clean (-111)-oriented monoclinic HfO2 surface, C atom (bonded to 3 H and C; 2.3 Å above the adsorbate-free surface's top heavy atom) of intact adsorbed AlEt3, coverage 0.76 per nm² by HSE06 ΔSCF on r²SCAN+rVV10 geometries (remark: not checked against measurements) → core-level C 1s binding-energy shift (relative to C bonded to 3 H and C in gaseous AlEt3) -1.03 eV